Calculations on a neutral missing Ta atom (VTa) (14-fold site) in intermetallic Ta4Cr3 in P6/mmm, no. 191 (28 atoms/cell) with DFT-r2SCAN yield a mean outward shift of the defect site's first shell of neighbours of -0.035 Å and a largest shift of a host atom of 0.407 Å.